DFT results

Crystal, Space group, Case, Method, Mean density of states in a window of roughly ±0.4 eV centred on E_F [states/eV per atom], Spin polarization near the Fermi level [%], Maximum site-projected spin moment [μB]
MnFe4PdNi4, P4mm, "Pt_Fe (site 2 of 4), dopant: Pt, 25%", optB88-vdW, 1.079, -31.75, 3.304